In experiments on unstrained CoNi (Fm-3m), the saturation moment per atom is 1.2 μB (extrapolated to 0 K and infinite field, magnetic induction). Calculations on CoNi (P4/mmm, tetragonal) ((001)-plane biaxial strain: -0.75%) with DFT-PBEsol yield a magnetization M of 1.10 μB per atom.
Calculations on Ba2SbNbTe6 (P-3m1, trigonal) (3 GPa) with DFT-PBEsol yield a mean atomic volume of 30.8 Å³/atom.
Calculations on CaGeH4 (P-6m2, hexagonal) with DFT (LDA) yield a theoretical Eg of 0.00 eV.
Calculations on ScGe2SbTe5 (P3m1, trigonal) with rev-vdW-DF2 yield a mean atomic volume of 29.2 Å³/atom.
Calculations on ZnInPS (R3m, rhombohedral) with DFT-PBEsol yield a mean atomic volume of 22.6 Å³/atom.
Calculations on ordered Cd0.5Zn0.5SnO3 (R3, rhombohedral) with MS2 yield a theoretical Eg of 1.47 eV.
With DFT-PBE, we obtain for FeMnNi (Fmm2) (+2% uniaxial strain along [100]) a mean atomic volume of 11.1 Å³/atom.
With B3LYP, we obtain for Al4PSb2As (Pmm2) (at 8 GPa) a theoretical Eg^dir of 1.871 eV.
Calculations on Ge4SSe2Te (Pm) (-1% uniaxial strain along [100]) with rev-vdW-DF2 yield a mean atomic volume of 24.2 Å³/atom.
Calculations on ordered Mg0.5Hg1.5GeSe4 (C2, monoclinic) with PET-OMAD-S+D3(BJ) (machine-learned potential) yield a mean atomic volume of 24.4 Å³/atom.
Measurements on MnPtSb (F-43m) find an ordered moment of 4.02 μB (half-Heusler, for Mn, spin moment only, XMCD sum rules). Calculations on half-Heusler MnPtSb with DFT-PBE yield a N(E) within ~0.2 eV of EF of 0.326 states/eV per atom, a ⟨vF⟩ of 6.994 10⁵ m/s, a spin polarization ratio near the Fermi energy of 52.45 % and a largest single-site spin moment (m_max) of 4.140 μB.
With DFT-r2SCAN, we obtain for NbSi2C3 (P3m1, trigonal) ((11-20)-plane biaxial strain: -3.6%) a unit-cell parameter a of 3.100 angstrom, a cell length c of 15.53 angstrom, a D_calc of 4.624 g cm⁻³, an average nearest-neighbor distance of 1.886 angstrom, a minimum distance from C to its nearest neighbors of 1.844 angstrom and a longest C bond length in the first coordination shell of 2.106 angstrom.
With PET-MAD-S 1.6 (machine-learned potential), we obtain for fluorite-type barium dichloride a VRH shear modulus G of 12.47 GPa, a modulus of elasticity (Hill average) of 33.00 GPa, a stiffness matrix element C11 of 52.79 GPa, a stiffness matrix element C12 of 20.29 GPa, a stiffness matrix element C44 of 10.44 GPa and a ν_VRH of 0.323.
With optB88-vdW, we obtain for NbP (I41md) a lowest optical phonon frequency at Γ (imaginary shown as negative) of 175.2 1/cm.
Calculations on YLuTa2O8 (C2) with DFT-PBE yield a directionally averaged hole effective mass (harmonic mean) of 1.880 m_0.
With DFT-PBEsol, we obtain for Cd7S5Se2 (R3m, rhombohedral) a unit-cell parameter a of 4.174 angstrom, a cell length c of 71.66 angstrom, a D_calc of 5.091 g cm⁻³, an average nearest-neighbor distance of 2.545 angstrom, a minimum distance from S to its nearest neighbors of 2.521 angstrom and a longest S bond length in the first coordination shell of 2.540 angstrom.